At the r2SCAN level, YRuIn (P-62m) shows an indium 5p occupation number per atom of 2.0 and a barycentre of the filled part of the In 5p band referenced to the Fermi energy of -2.69 eV.

At the r2SCAN level, LaBiO2Cl2 (P4mm) shows a bismuth 6p occupation number per atom of 1.3, an occupied Bi 6p band center relative to the valence band maximum of -2.97 eV, an oxygen 2p occupation number per atom of 4.9, an occupied O 2p band center relative to the valence band maximum of -1.74 eV, a chlorine 3p occupation number per atom of 5.5 and an occupied Cl 3p band center relative to the valence band maximum of -1.66 eV.